optB86b-vdW predicts that CrW5Pt2 [P-4m2, No. 115] has a calculated band gap of 0.00 eV. DFT (LDA) predicts that a (110) film of Sr4RhAg2 (about 13 Å thick (on the ordered crystal's own axes), with Ba for the outermost Sr) has a work function of 1.55 eV. DFT-PBEsol predicts that TiSiO4 [I41/a] (remark: doubtful: it relaxed to a cell whose proportions differ from the given one's by over 8%) has a hole eff. mass (directional harmonic avg.) of 1.399 m_e. DFT (r2SCAN) predicts that Sc_{i} (q = 0) in ScZr4Se8 [R-3m, No. 166] (26-atom supercell) has a maximum atomic displacement in the host lattice of 0.081 Å. PET-OMat-S (machine-learned potential) gives Zr4SnC2Sb [P-6m2] a c44 of 83.92 GPa, a Poisson's ratio (Voigt–Reuss–Hill average) of 0.269, a polycrystalline longitudinal elastic wave velocity v_l of 5.525 km s⁻¹, a transverse sound velocity v_t of the polycrystalline aggregate of 3.105 km s⁻¹ and a θ_D^el of 391.5 K. hybrid DFT (HSE06) predicts that a (0001)-oriented SrCa8Pd6 surface [R-3, No. 148] (12.0 Å thick film) has a work function of 2.56 eV. optB88-vdW gives Ca_{Mg} in MgRu2Al3 [P4/mmm, No. 123] (substitution level 1/9) (remark: doubtful) a DOS near E_F (about ±0.4 eV) of 0.273 states/eV per atom. PET-OMAD-S (machine-learned potential) predicts that Hf substituting for Y (site 2 of 2) in Y3Zn2Ga4 [C2/m] (1 in 9) has a ΔE_sub of 0.77 eV. hybrid DFT (HSE06) gives Bi_{Te} (site 1 of 2) in Cd3Hg3S4Te2 [P3m1, No. 156] (substitution level 1/6) (remark: doubtful: it includes the strain energy of another functional's geometry) a ΔE_sub of 1.40 eV. r2SCAN+SOC predicts that a (10-11)-oriented Au4InGa2 surface [R-3m, No. 166] (10.9 Å thick film) (remark: doubtful: it includes the strain energy of another functional's geometry) has a surface energy γ of 0.60 J/m^2. r2SCAN+SOC gives a neutral Ba vacancy (18-fold site) in Ba3Cu3Si2 [R-3m] (32-atom cell, from the pure elements) (remark: doubtful: it includes the strain energy of another functional's geometry) a ΔE_f of 0.56 eV. DFT (r2SCAN) gives a (11-20)-oriented NiAg2Cu4 surface [R3m, No. 160] (4.0 Å thick film) a maximum local spin moment of 0.777 μ_B. r2SCAN+SOC predicts that a (001)-oriented PdHg surface [P2_13, No. 198] (13.0 Å thick film) (remark: doubtful: it includes the strain energy of another functional's geometry) has a surface energy γ of 0.77 J/m^2. DFT (r2SCAN) gives the (010) surface of Ca2Mg3Au2Ga [Cm] (8.7 Å film) a work function of 3.36 eV. DFT (r2SCAN) gives C_{i} (q = 0) in Sc3O [P6_3/mcm, No. 193] (in the scandium-rich limit, using a cell of 24 atoms) a ΔE_f of -1.55 eV. RPA@r2SCAN predicts that SiGeC3 [Cm, No. 8] has a heat of formation of 0.37 eV per atom. vdW-DF2 predicts that the (10-10) surface of Pd5Ni [R32] (5.4 Å film) has a work function of 5.05 eV. rev-vdW-DF2 predicts that the (11-20) surface of LiSnBr3 [R3c] (3.6 Å film) (remark: doubtful: it includes the strain energy of another functional's geometry) has a surface energy γ of 0.22 J/m^2. DFT (r2SCAN) gives Ta3Mo3CN3 [P4mm] a DOS near E_F (about ±0.4 eV) of 0.382 states/eV per atom. hybrid DFT (HSE06) predicts that a (11-20)-oriented ordered BaS0.25Se0.75 surface [R-3m, No. 166] (4.6 Å thick film) has a valence band maximum below the vacuum level of 4.74 eV. DFT (r2SCAN) predicts that S_{N} (site 3 of 4) in HfTi5N6 [P4/mmm, No. 123] (substitution level 1/24) has a ΔE_sub of 2.59 eV. DFT-PBEsol predicts that the (110) surface of Ir4CuAl5 [P4/mmm] (8.4 Å film) has a DOS near E_F (about ±0.2 eV) of 0.400 states/eV per atom. DFT (LDA) gives V_{H} (q = 0) in HInO2 [P2_13, No. 198] (64-atom cell, μ_i = μ_i(pure element)) (remark: doubtful: it includes the strain energy of another functional's geometry) a ΔE_f of 3.13 eV. DFT (LDA) predicts that Nb2MoSe6 [C2/m, No. 12] (remark: doubtful: it includes the strain energy of another functional's geometry) has a heat of formation of -0.74 eV per atom.